Calculations on ordered NiGe0.5Si0.5 [Pmm2] with DFT-PBE yield a mean density of states in a window of roughly ±0.2 eV centred on EF of 0.323 states/eV per atom and a mean Fermi velocity ⟨vF⟩ of 5.754 10⁵ m/s.
Calculations on CoNiCu2 [I-4m2] with DFT-PBEsol yield a mean density of states in a window of roughly ±0.4 eV centred on EF of 1.111 states/eV per atom, a degree of spin polarisation around EF of -67.65 % and a largest atomic spin magnetic moment of 1.518 μB.
Calculations on the (11-20) surface of CuGaS2 [P3m1] (5.6 Å film) with DFT (LDA) (remark: doubtful: it includes the strain energy of another functional's geometry) yield a surface energy σ of 0.52 J m-2.
With DFT-PBE, we obtain for the point defect Al_{Cd} in CaAl2Si2-type BaCd2As2 (16.7% Al) an a of 4.617 Å, a lattice parameter c of 7.629 Å, an average distance from the dopant site to its 4 nearest neighbors of 2.600 Å and a relative change in volume per atom of -0.438 %.
With AM05, we obtain for the point defect Bi_{Te} in HgTe [F-43m] (25% Bi) (remark: doubtful: the smearing may have much effect on the result) a cell spin magnetic moment of 0.001 μB and a largest atomic spin magnetic moment of 0.000 μB.
With DFT-PBE, we obtain for the point defect Ta_{W} in a sheet of Cu2WP2Cl2 (1 in 4) (remark: doubtful: it includes the strain energy of another functional's geometry) an energy of substitution of -1.02 eV.
With DFT-PBEsol, we obtain for a 2D sheet of Sn3H a calculated electronic band gap of 0.00 eV.
Calculations on CdZn4S3Te2 [R3m] with DFT-PBE yield a V/N of 25.0 Å³/atom.